A surface Hf atom (bonded to 6 O, and to N of the adsorbate; 1.8 Å below the adsorbate-free surface's top heavy atom; one of 2 alike) beside the adsorbed product of the step O-Hf(C5H5)(NMe2)2* + O3 → O-Hf(NMe2)2(C5H5O3)* (earlier: HfCp(NMe2)3 binds at O-H and loses NMe2 as HNMe2) on hydroxylated monoclinic HfO2(-111) surface (2.3 terminal OH/nm², 2.3 bridging OH/nm²) (coverage = 0.76/nm2) was studied in r2SCAN+rVV10 (remark: the product may have lower forms), where its shortest bond length Hf-O equals 2.09 Å, its longest bond length Hf-O equals 2.28 Å and its bond length Hf-N (to the adsorbate) equals 2.36 Å.